At the HSE06 on r²SCAN geometries level, a Ga atom (bonded to 6 O; 3.66 Å from the defect) at an O vacancy with one H 2.8 Å away (charge -1; as H on metal; the missing O was bonded to 3 Ga; the metals nearest to the vacant site are Ga at 1.5 Å, Ga at 1.6 Å, Ga at 2.3 Å, Ga at 2.9 Å and Ga at 3.1 Å) in amorphous ternary oxide containing gallium and zinc in a mole ratio of 5 to 1 (remark: such values missed their lab check; a learned potential made the glass; metals trap two of the electrons) shows a ⁷¹Ga C_Q of -21.8 MHz.
According to r²SCAN, a Ga atom (bonded to 4 O; 3.48 Å from the defect) at an O vacancy holding two H (charge 0; as two H on metals; the missing O was bonded to 2 In, 1 Ga and 1 Zn; nearest metals In at 2.0 Å, Ga at 2.3 Å, Zn at 2.6 Å, In at 2.6 Å and Zn at 3.5 Å) in a-InGaZnO4 at a low density of 4.75 g/cm³ (remark: such values missed their lab check; a learned potential made the glass; includes a lasting rearrangement of the glass) has a ⁷¹Ga C_Q of -26.4 MHz and an electric field gradient asymmetry parameter of 0.88.
According to HSE06 on r²SCAN geometries, a Ga atom (bonded to 4 O; 3.59 Å from the defect) at an O vacancy with one H 2.5 Å away (charge -1; as H on metal; the missing O was bonded to 3 In; the metals nearest to the vacant site are In at 1.6 Å, In at 1.9 Å, In at 2.2 Å, Ga at 3.2 Å and In at 3.5 Å) in amorphous ternary oxide containing indium and gallium in a mole ratio of 1 to 1 (remark: such values missed their lab check; a learned potential made the glass; metals trap two of the electrons, and in HSE06 such forms are almost never as stable as charge +1) has a ⁷¹Ga C_Q of -14.8 MHz.
At the LAK on r²SCAN geometries level, a Ga atom (bonded to 6 O; 2.92 Å from the defect) at interstitial H (charge -1; as H on metal; nearest metals Ga at 1.6 Å, Ga at 1.9 Å, Ga at 2.6 Å, Ga at 2.9 Å and Ga at 3.0 Å) in amorphous ternary oxide containing indium and gallium in a mole ratio of 1 to 5 (remark: such values missed their lab check; a learned potential made the glass; usually not the lowest form at this charge; the sign means little, as η is near 1) shows a ⁷¹Ga C_Q of 4.2 MHz.
At the r²SCAN level, a Ga atom (neighbours O at 1.87, 1.92, 1.98 and 2.13 Å; H at 1.63 Å; nearest metal Ga at 3.11 Å; 1.63 Å from the defect) at interstitial H (charge -1; as H on metal; nearest metals Ga at 1.6 Å, Ga at 2.0 Å, Ga at 2.9 Å, Ga at 3.0 Å and In at 3.1 Å) in amorphous ternary oxide containing indium and gallium in a mole ratio of 1 to 2 (remark: such values missed their lab check; a learned potential made the glass; usually not the lowest form at this charge; the sign means little, as η is near 1) shows a ⁷¹Ga C_Q of -14.1 MHz and an electric field gradient asymmetry parameter of 0.90.
At the r²SCAN level, a Ga atom (neighbours O at 1.84, 1.88 and 1.98 Å; H at 1.61 and 1.78 Å; nearest metal Ga at 3.06 Å; 1.58 Å from the defect) at an O vacancy holding two H (charge 0; as two H on metals; the missing O was bonded to 3 Ga; nearest metals Ga at 1.6 Å, Ga at 2.0 Å, Ga at 2.1 Å, Ga at 3.0 Å and Ga at 3.6 Å) in Ga2O3 (amorphous) (remark: such values missed their lab check; a learned potential made the glass) shows a ⁷¹Ga C_Q of -14.5 MHz and an electric field gradient asymmetry parameter of 0.70.
At the HSE06 on r²SCAN geometries level, a Ga atom (bonded to 4 O; 3.22 Å from the defect) at an O vacancy holding one H (charge +1; as H on metal; the missing O was bonded to 1 Ga and 2 Zn; nearest metals Zn at 1.6 Å, Zn at 1.9 Å, Ga at 2.8 Å, Ga at 3.2 Å and Ga at 3.4 Å) in amorphous ternary oxide containing gallium and zinc in a mole ratio of 1 to 1 (remark: such values missed their lab check; a learned potential made the glass; includes a lasting rearrangement of the glass) shows a ⁷¹Ga C_Q of 16.2 MHz.
At the LAK on r²SCAN geometries level, a Ga atom (bonded to 5 O; 3.55 Å from the defect) at an O vacancy holding one H (charge +1; as H on metal; the missing O was bonded to 2 Ga and 2 Zn; nearest metals Zn at 1.9 Å, Ga at 1.9 Å, Zn at 2.4 Å, Ga at 2.4 Å and Zn at 3.4 Å) in amorphous Ga-Zn oxide (Ga:Zn = 2:1) (remark: such values missed their lab check; a learned potential made the glass; the sign means little, as η is near 1) shows a ⁷¹Ga C_Q of -9.4 MHz.
At the HSE06 on r²SCAN geometries level, a Ga atom (bonded to 4 O; 2.57 Å from the defect) at interstitial H (charge +1; as a hydroxyl; nearest metals Ga at 2.4 Å, Ga at 2.6 Å, In at 2.6 Å, Zn at 2.8 Å and In at 3.3 Å) in amorphous multicomponent oxide with In, Ga and Zn cations in a mole ratio of 1:4:1 (remark: such values missed their lab check; a learned potential made the glass; includes a lasting rearrangement of the glass) shows a ⁷¹Ga C_Q of -13.5 MHz.
At the r²SCAN level, a Ga atom (with a share of the trapped electrons; neighbours O at 1.81, 1.91 and 1.95 Å; nearest metal In at 2.57 Å; 3.46 Å from the defect) at interstitial H (charge -1; as a hydroxyl; nearest metals Ga at 2.3 Å, Zn at 2.5 Å, Zn at 2.8 Å, Ga at 2.9 Å and In at 2.9 Å) in amorphous In-Ga-Zn oxide (In:Ga:Zn = 2:3:1) (remark: such values missed their lab check; a learned potential made the glass; it may ionize in a larger cell; metals trap two of the electrons, and in HSE06 such forms are almost never as stable as charge +1) shows a ⁷¹Ga C_Q of -26.2 MHz and an electric field gradient asymmetry parameter of 0.85.
At the r²SCAN level, a Ga atom (bonded to 5 O; to 6 O without the defect; 2.09 Å from the defect) at an O vacancy (charge 0; the missing O was bonded to 1 In and 2 Ga; nearest metals Ga at 1.5 Å, In at 2.1 Å, Ga at 2.1 Å, In at 3.0 Å and In at 3.5 Å) in amorphous In-Ga oxide (In:Ga = 2:1) (remark: such values missed their lab check; a learned potential made the glass) shows a ⁷¹Ga C_Q of -18.0 MHz and an electric field gradient asymmetry parameter of 0.54.
At the HSE06 on r²SCAN geometries level, a Ga atom (neighbours O at 1.91, 1.92, 1.94 and 2.02 Å; H at 1.60 Å; nearest metal Ga at 2.93 Å; 1.6 Å from the defect) at an O vacancy holding one H (charge -1; as H on metal; the missing O was bonded to 1 In and 2 Ga; nearest metals Ga at 1.7 Å, Ga at 2.1 Å, Ga at 2.5 Å, In at 3.2 Å and In at 3.4 Å) in amorphous multicomponent oxide with In, Ga and Zn cations in a mole ratio of 1:2:1 (remark: such values missed their lab check; a learned potential made the glass; metals trap two of the electrons, and in HSE06 such forms are almost never as stable as charge +1; includes a lasting rearrangement of the glass) shows a ⁷¹Ga C_Q of 8.1 MHz and an electric field gradient asymmetry parameter of 0.84.
According to LAK on r²SCAN geometries, a Ga atom (bonded to 4 O; 3.92 Å from the defect) at interstitial H (charge -1; as H on metal; nearest metals Zn at 1.6 Å, Zn at 1.7 Å, Ga at 3.0 Å, Ga at 3.1 Å and Zn at 3.6 Å) in amorphous In-Ga-Zn oxide (In:Ga:Zn = 1:1:4) (remark: such values missed their lab check; a learned potential made the glass; usually not the lowest form at this charge) has a ⁷¹Ga C_Q of 12.6 MHz.
According to LAK on r²SCAN geometries, a Ga atom (bonded to 4 O; 3.87 Å from the defect) at interstitial H (charge -1; as a hydroxyl; nearest metals Zn at 2.5 Å, Zn at 2.5 Å, Zn at 3.3 Å, Zn at 3.4 Å and Zn at 3.6 Å) in amorphous ternary oxide containing gallium and zinc in a mole ratio of 1 to 5 (remark: such values missed their lab check; a learned potential made the glass; it may ionize in a larger cell; metals trap two of the electrons, and in HSE06 such forms are almost never as stable as charge +1) has a ⁷¹Ga C_Q of 10.6 MHz.
According to LAK on r²SCAN geometries, a Ga atom (bonded to 4 O; to 5 O without the defect; 2.43 Å from the defect) at an O vacancy (charge +2; the missing O was bonded to 1 In, 2 Ga and 1 Zn; nearest metals In at 2.0 Å, Ga at 2.3 Å, Zn at 2.4 Å, Ga at 2.4 Å and In at 2.7 Å) in amorphous In-Ga-Zn oxide (In:Ga:Zn = 1:3:2) (remark: such values missed their lab check; a learned potential made the glass; includes a lasting rearrangement of the glass) has a ⁷¹Ga C_Q of 19.3 MHz.
At the r²SCAN with semicore states level, a Ga atom (bonded to 4 O at 1.84 to 1.91 Å) in amorphous multicomponent oxide with In, Ga and Zn cations in a mole ratio of 2:1:3 (defect-free, melt-quenched sample 6) (remark: such values missed their lab check; a learned potential made the glass) shows a ⁷¹Ga C_Q of -23.3 MHz.
At the LAK on r²SCAN geometries level, a Ga atom (bonded to 4 O; 2.67 Å from the defect) at an O vacancy (charge +2; the missing O was bonded to 1 In and 2 Ga; nearest metals In at 1.9 Å, Ga at 2.2 Å, Ga at 2.7 Å, Ga at 3.4 Å and Ga at 3.5 Å) in amorphous multicomponent oxide with In, Ga and Zn cations in a mole ratio of 3:2:1 (remark: such values missed their lab check; a learned potential made the glass; includes a lasting rearrangement of the glass; the sign means little, as η is near 1) shows a ⁷¹Ga C_Q of -17.1 MHz.
At the LAK on r²SCAN geometries level, a Ga atom (bonded to 5 O at 1.85 to 2.05 Å) in amorphous In-Ga oxide (In:Ga = 3:1) (defect-free, quenched sample 5) (remark: such values missed their lab check; a learned potential made the glass; the sign means little, as η is near 1) shows a ⁷¹Ga C_Q of 6.2 MHz.